Computed values

GGA-PBEsol run on orthorhombic Mg2MnGaN4 (Pmn21, orthorhombic), neutral antisite Ga on the Mn sublattice (Ga_Mn), 32-atom simulation cell, with respect to the elemental phases finished: defect formation energy = 0.5 eV
SOGGA run on rhombohedral Cs2SnHgBr6 (R-3, rhombohedral), neutral Cs monovacancy (V_Cs), 30-atom simulation cell, with respect to the elemental phases (remark: doubtful: it includes the strain energy of another functional's geometry) finished: defect formation energy = 3.6 eV
HSE run on cubic TaTi3C4 (Pm-3m, cubic), neutral interstitial C (C_i), 32-atom simulation cell, with respect to the elemental phases (remark: doubtful: it includes the strain energy of another functional's geometry) finished: defect formation energy = 4.2 eV
SevenNet-0 (machine-learned potential) run on monoclinic NaSr2RuO6 (P21/c, monoclinic), neutral antisite Na on the Sr sublattice (Na_Sr), 40-atom simulation cell, with respect to the elemental phases finished: defect formation energy = 4.0 eV
r²SCAN run on MgScPdNi (F-43m), neutral Pd-on-Ni antisite, 32-atom cell, from the pure elements finished: defect formation energy = -1.1 eV
r²SCAN run on K3NaZn2Sn2 (Pm), neutral Na vacancy, 32-atom cell, from the pure elements finished: defect formation energy = 1.0 eV
SevenNet-0 (machine-learned potential) run on tetragonal Ge3Si5 (I-42m, tetragonal), neutral antisite Ge on the Si sublattice (Ge_Si) (next to 3 Ge and 1 Si), 64-atom supercell, Ge-rich conditions finished: defect formation energy = -0.1 eV
MACE-MPA-0 (machine-learned potential) run on Na2ZrF6 (P-31m), neutral Zr-on-Na antisite, 27-atom cell, from the pure elements finished: defect formation energy = 4.0 eV
DFT-LDA run on monoclinic YCuS2 (P21/c, monoclinic), neutral Cu monovacancy (V_Cu), 32-atom simulation cell, with respect to the elemental phases (remark: doubtful: it includes the strain energy of another functional's geometry) finished: defect formation energy = 0.8 eV
HSE run on orthorhombic YZr3N4 (Cmmm, orthorhombic), neutral N monovacancy (V_N) (next to 2 Y and 4 Zr), 32-atom simulation cell, with respect to the elemental phases (remark: doubtful: it includes the strain energy of another functional's geometry) finished: defect formation energy = 3.8 eV
BEEF-vdW run on monoclinic MnSb4Se7 (C2/m, monoclinic), neutral O interstitial (O_i), 36-atom simulation cell, with respect to the elemental phases (remark: not the ground state; doubtful: it includes the strain energy of another functional's geometry) finished: defect formation energy = -1.1 eV
GGA-PBEsol run on orthorhombic MnFe2Co8Ni (Cmm2, orthorhombic), neutral Co monovacancy (V_Co) (next to 8 Co, 2 Fe and 2 Mn), 36-atom simulation cell, with respect to the elemental phases (remark: doubtful) finished: defect formation energy = 2.9 eV
MACE-MPA-0 (machine-learned potential) run on cubic Sr2Ca6IrPd (Fm-3m, cubic), neutral Sr monovacancy (V_Sr), 30-atom simulation cell, with respect to the elemental phases finished: defect formation energy = 0.6 eV
SevenNet-0 (machine-learned potential) run on tetragonal Sr2Pt3NiAl4 (P-4m2, tetragonal), neutral antisite Al on the Sr sublattice (Al_Sr), 30-atom simulation cell, with respect to the elemental phases finished: defect formation energy = 1.6 eV
PET-OMAD-S+D3(BJ) (machine-learned potential) run on HfPt4S4Se6 (C2/m), neutral Se vacancy (site 1 of 3), 30-atom cell, from the pure elements finished: defect formation energy = 2.3 eV
SevenNet-l3i5 (machine-learned potential) run on BiNbO4 (I41/a), neutral Nb vacancy, 24-atom cell, from the pure elements finished: defect formation energy = 13.4 eV
GGA-PBEsol run on tetragonal Hf3ZrC2N2 (P4mm, tetragonal), neutral Hf monovacancy (V_Hf) (site 1 of 3), 32-atom simulation cell, with respect to the elemental phases (remark: doubtful) finished: defect formation energy = 7.6 eV
GGA-PBEsol run on trigonal WMo3Fe8 (P3m1, trigonal), neutral Mo monovacancy (V_Mo) (next to 12 Fe, 3 Mo and 1 W), 36-atom simulation cell, with respect to the elemental phases (remark: doubtful) finished: defect formation energy = 3.8 eV
r2SCAN+rVV10+SOC run on trigonal Zr2TiSn2Se10 (P3m1, trigonal), neutral antisite Sn on the Zr sublattice (Sn_Zr) (site 1 of 2), 45-atom simulation cell, with respect to the elemental phases (remark: doubtful: it includes the strain energy of another functional's geometry) finished: defect formation energy = 4.0 eV
DFT-LDA run on rhombohedral Ga2AlAs3 (R3, rhombohedral), neutral As monovacancy (V_As) (site 3 of 4), 48-atom simulation cell, with respect to the elemental phases (remark: doubtful: it includes the strain energy of another functional's geometry) finished: defect formation energy = 3.4 eV
PET-OMAD-S (machine-learned potential) run on CuIn4 (C2/m), neutral Cu vacancy, 30-atom cell, In-rich finished: defect formation energy = 0.4 eV
GGA-PBEsol run on orthorhombic PdSi2P3 (Imm2, orthorhombic), neutral interstitial Si (Si_i), 30-atom simulation cell, with respect to the elemental phases finished: defect formation energy = 2.1 eV
GGA-PBEsol run on ScHfZr2N4 (P2/m), neutral C interstitial, 32-atom cell, from the pure elements finished: defect formation energy = 4.6 eV
HSE run on monoclinic BaSn5Te6 (C2/m, monoclinic), neutral Te monovacancy (V_Te) (site 2 of 2), 36-atom simulation cell, with respect to the elemental phases (remark: doubtful: it includes the strain energy of another functional's geometry) finished: defect formation energy = 1.9 eV
r²SCAN run on tetragonal Ti3Ta2NbRu6 (I4/mmm, tetragonal), neutral antisite Nb on the Ta sublattice (Nb_Ta), 24-atom simulation cell, with respect to the elemental phases finished: defect formation energy = 0.3 eV
r²SCAN run on orthorhombic Sc3In2AlN6 (Pmm2, orthorhombic), neutral In monovacancy (V_In) (site 1 of 2), 48-atom simulation cell, with respect to the elemental phases finished: defect formation energy = 5.0 eV
HSE run on cubic CsTe2O6 (Fd-3m, cubic), neutral interstitial Cs (Cs_i), 36-atom simulation cell, with respect to the elemental phases (remark: doubtful: it includes the strain energy of another functional's geometry) finished: defect formation energy = 1.2 eV
DFT-LDA run on Y4SbBi3 (P2/c), neutral Bi vacancy (site 1 of 3), 32-atom cell, from the pure elements (remark: doubtful: it includes the strain energy of another functional's geometry) finished: defect formation energy = 3.4 eV
TM run on monoclinic SnSi7 (P21/m, monoclinic), neutral Si monovacancy (V_Si) (site 6 of 7), 32-atom supercell, Si-rich conditions (remark: doubtful: it includes the strain energy of another functional's geometry) finished: defect formation energy = 2.5 eV
GGA-PBEsol run on tetragonal Ti5Ru4Al (P4/mmm, tetragonal), neutral Al monovacancy (V_Al), 40-atom simulation cell, with respect to the elemental phases (remark: doubtful) finished: defect formation energy = 1.9 eV
PET-OMAD-S (machine-learned potential) run on monoclinic Si5C2Sn3 (Cm, monoclinic), neutral Si monovacancy (V_Si) (next to 3 C), 30-atom simulation cell, with respect to the elemental phases finished: defect formation energy = 4.0 eV
HSE run on Ga3Al2P2As3 (Cm), neutral P vacancy (site 2 of 2), 30-atom cell, from the pure elements (remark: doubtful: it includes the strain energy of another functional's geometry) finished: defect formation energy = 4.0 eV